First-principles data

Within TASK, interstitial hydrogen close to the interface between pseudomorphic In0.5Ga0.5P and GaAs(001) (4.2 Å from interface 1 toward the GaAs bulk, bonded to 1 As and 1 Ga when q = +1, to 1 Ga when q = -1) (remark: one site in one model; a metastable level in HSE06; its depth differs with its charge; the same calculation in HSE06 missed its lab check) is found to have a transition level above valence band of GaAs (0/-1) of 0.36 eV. Within rev-vdW-DF2, an ordered monolayer of the thiol C11H25NS (R-SH → RS* + H*, R = 11-aminoundecyl, H* on a surface anion) on clean rutile SnO2(110) (Γ = 3.11 molecules nm⁻², 2/cell) (remark: not checked against measurements; sensitive to the slab's thickness) is found to have a reaction energy per molecule (from the uncoated surface and the gas, negative if favourable) of -2.73 eV and a reaction energy per area (from the uncoated surface and the gas, negative if favourable) of -8.5 eV/nm². Within rev-vdW-DF2//r²SCAN+rVV10, the etch step *RuF3 + *F → RuF4(g) (the Ru is an adatom, and takes F from the terrace) on RuAl(110) with 4.0 F per nm² on the terrace (1.00 nm² supercell) (remark: not checked against measurements; its electronic state is in doubt; r2SCAN+rVV10's magnetism here may be an artefact) is found to have a reaction energy (to the adsorbed products, before desorption) of 1.05 eV. A surface Si atom (bonded to 2 Si and Ge, and to Cl of the adsorbate; 0.7 Å below the adsorbate-free surface's top heavy atom) beside intact adsorbed HfCl4 on clean p(2×2)-reconstructed Si0.5Ge0.5(100) surface with asymmetric dimers (surface coverage 0.82 nm⁻²) was studied in PBEsol ΔSCF on r²SCAN+rVV10 geometries (remark: its lab check passed, but had no case like this; one random arrangement of the alloy), where its core-level Si 2p3/2 binding energy (from the vacuum level of the adsorbate-free surface, calibrated to one measured line) equals 104.89 eV and its core-level Si 2p3/2 binding-energy shift (relative to the substrate's own line) equals 0.60 eV. The etch reaction TiO2(s) + 4 iPrOH(g) → Ti(OiPr)4(g) + 2 H2O(g) of bulk crystalline TiO2 [P42/mnm] was studied in r²SCAN+rVV10, where its overall reaction energy per atom removed equals 0.76 eV. Within r²SCAN+rVV10, the band of the Si-H stretch of SiH3 bonded to Si (the lower in wavenumber of 2 such; 2 modes per cell) at the reacting site after the step SiH3CH3(g) → SiH3* + CH3* (at two bonded surface atoms (bare Si and bare Si)) on otherwise H-terminated Si(110) (1.3 nm² surface cell) (remark: the product may have lower forms) is found to have a mean length of the stretching bonds of 1.487 Å and a Cartesian force constant between the bond's two atoms (along the bond) of 16.4 eV/Å². Y on Zr's site in ZrSiO4 [I41/amd] (charge +1, spin 1, about C1 symmetry, nucleus: Y with 8 O at 2.20 to 2.61 Å, part of the defect, 2.61 Å from the atom with the most spin) was studied in DFT-HSE06, where its net spin on the atom (in its Voronoi cell) equals 0.003 electrons, its net s spin on the atom (in its PAW sphere) equals -0.001 electrons, its net p spin on the atom (in its PAW sphere) equals 0.004 electrons, its net d spin on the atom (in its PAW sphere) equals 0.001 electrons and its net f spin on the atom (in its PAW sphere) equals 0.002 electrons. Within ωB97X-D3(BJ), the gas-phase NiCl2 + SiH2I2 ligand-exchange product complex before dissociation into NiClI and SiH2ClI (on the triplet surface) is found to have a Ni-Cl distance (bond that the reaction breaks) of 4.42 Å, a Ni-Cl Mayer bond order (bond that the reaction breaks) of 0.00, a Si-I distance (bond that the reaction breaks) of 5.90 Å, a Si-I Mayer bond order (bond that the reaction breaks) of 0.00, a Ni-I distance (bond that the reaction forms) of 2.42 Å and a Ni-I Mayer bond order (bond that the reaction forms) of 1.14. Within DFT-r2SCAN, O vacancy with 2 added H atoms near the amorphous SiO2/amorphous InGaZnO4 interface (z = 6.3 Å into amorphous InGaZnO4, with z = 0 at interface 2) (remark: one site in one model; an unsure charge correction; a lower structure may be missing; the passivant doesn't stay bonded at the defect; includes a wider rearrangement of the stack; its depth differs with its charge; not checked against measurements) is found to have a passivation reaction energy (negative if exothermic) exchanging atoms with H2 molecules (Fermi level at mid-gap of amorphous InGaZnO4) of -2.80 eV. A surface N atom (bonded to 2 Si, and to Ti of the adsorbate; 0.3 Å below the adsorbate-free surface's top heavy atom; N-Si 1.68 to 1.72 Å, N-adsorbate Ti 2.34 Å) beside reacted Ti(NMe2)4 (split into C6H18N3Ti (on N and Si) and C2H6N (on Si)) on bare (0001) face of beta-Si3N4 (surface coverage 0.67 nm⁻²) was studied in HSE06 ΔSCF on r²SCAN+rVV10 geometries (remark: its lab check passed, but had no case like this; the surface is metastable, as it has a lower form; other products may be lower), where its core-level N 1s binding energy (from the vacuum level of the adsorbate-free surface, calibrated to one measured line) equals 401.79 eV and its core-level N 1s binding-energy shift (relative to the substrate's own line) equals -0.87 eV. Within r²SCAN on r²SCAN+rVV10 geometries, the adsorbed product of the step AlMe2* → AlMe* + Me* (earlier: AlMe3 monomer dissociates at its bond to Me) on bare Rh(111) (coverage 1.01 per nm²) (remark: the product may have lower forms) is found to have a work function with the adsorbate of 4.33 eV. Within LAK on r²SCAN geometries, an O atom (bonded to 2 Ga and 1 Zn at 1.83 to 2.03 Å) (the higher in coupling of 2 such) in a-Ga-Zn-O (cation ratio Ga:Zn = 1:1) (defect-free, melt-quenched sample 6) (remark: such values missed their lab check; a learned potential made the glass) is found to have a quadrupole coupling C_Q of ¹⁷O of 4.92 MHz. an anatase cell of 16 TiO2 units with Zn occupying 1 of the Ti sites and 1 of the interstitial sites (lowest-energy ordering found, stress-free Pmm2 structure, ideal anatase setting with a ≤ b) was studied in PBEsol on r²SCAN+rVV10 geometries (remark: not checked against measurements; functionals give different space groups), where its mean Born effective charge of Zn along a equals 2.34 e, its mean Born effective charge of Zn along b equals 2.34 e, its mean Born effective charge of Zn along c equals 2.36 e, its mean Born effective charge of Ti along a equals 6.48 e, its mean Born effective charge of Ti along b equals 6.28 e and its mean Born effective charge of Ti along c equals 5.61 e. An In atom (with a share of the trapped electrons; neighbours O at 2.08, 2.22, 2.36 and 2.56 Å; nearest metal Zn at 3.11 Å; 2.16 Å from the defect) at interstitial H (charge -1; as a hydroxyl; nearest metals In at 2.2 Å, In at 2.5 Å, Zn at 2.5 Å, In at 2.9 Å and Zn at 3.2 Å) in amorphous In-Zn oxide (In:Zn = 2:1) was studied in HSE06 on r²SCAN geometries (remark: such values missed their lab check, which had only other elements; a learned potential made the glass; it may ionize in a larger cell; metals trap two of the electrons, and in HSE06 such forms are almost never as stable as charge +1), where its quadrupole coupling C_Q of ¹¹⁵In equals -355 MHz and its field-gradient asymmetry η equals 0.41. Hf on Ga's site next to a vacancy of Ga in β-Ga2O3 [C2/m] (charge 0, spin 1, on the Ga site with 4 O at a mean 1.84 Å and the Ga site with 4 O at a mean 1.84 Å, about C2h symmetry, nucleus: Hf with 6 O at 2.06 Å, part of the defect, 3.68 Å from the atom with the most spin) was studied in DD-PBE0 on HSE06 geometries (remark: the isotropic part lacks core polarization), where its isotropic ¹⁷⁷Hf hyperfine coupling a equals -0.46 MHz and its axial ¹⁷⁷Hf hyperfine coupling b (A∥ = a + 2b) equals 0.06 MHz. An oxygen substitutional on nitrogen neighboring a manganese substitutional on gallium (ON–MnGa) in gallium nitride (charge 0, spin 5/2, about Cs symmetry, nucleus: Ga with 4 N at 1.92 to 1.96 Å, 3.17 Å from the atom with the most spin, mean of 2 alike) was studied in DFT-HSE06 (remark: the isotropic part lacks core polarization), where its principal ⁶⁹Ga hyperfine value (smallest in size) equals 6.52 MHz, its principal ⁶⁹Ga hyperfine value (middle in size) equals 7.25 MHz and its principal ⁶⁹Ga hyperfine value (largest in size) equals 8.81 MHz.